First-principles data

When Nd3MnBi5 intermetallic (P6_3/mcm) is calculated with DFT (PBEsol), the bulk modulus is 59 GPa.

We ran phonons alone in r2SCAN, at 300 K on the titanium niobium carbide TiNb2C3 (P-3m1) (spin-orbit: if heavy) and found that its intrinsic (phonon-limited) resistivity ρ at 300 K is 22.07 μΩ cm and its r2SCAN electron mean free path at 300 K, including any spin-orbit correction is 4.3 nm.